Simulation summary

Compound  Space group  System  Functional  Remark  Result
scheelite-type ScVO4  I41/a, No. 88  sodium atom occupying a scandium lattice site, 1 in 4  r²SCAN+D3(BJ)  -  total magnetic moment per cell 2 μB; largest atomic spin magnetic moment 0.495 μB
K3Ni2F7  I4/mmm  Se substituting for F (site 3 of 3), 1 in 14  DFT (r2SCAN)  not the ground state  substitution energy E_sub 6.2 eV